compound & symmetry & system & method & carbon-13 contact hyperfine coupling [MHz] & axial component b of the carbon-13 hyperfine tensor (A∥ = a + 2b) [MHz] & N↑ − N↓ in the atom's Voronoi cell [electrons] \\
\hline
diamond (C) & - & Zr_C center, charge -1, spin 1/2, about D2d symmetry, nucleus: C with 4 C at 1.51 to 1.54 Å, 5.07 Å from the atom with the most spin, mean of 8 alike & DD-PBE0 on HSE06 geometries & 3.96 & 0.04 & 0.001 \\
4H-SiC & P63mc & Be_Si-Ge_Si complex, 4H polytype, charge -1, spin 1/2, on the hexagonal site of Si and the hexagonal site of Si, about C1 symmetry, nucleus: C with 4 Si at 1.88 to 1.90 Å, 2.97 Å from the atom with the most spin, mean of 2 alike & PBEsol on HSE06 geometries & 7.25 & 4.10 & 0.038 \\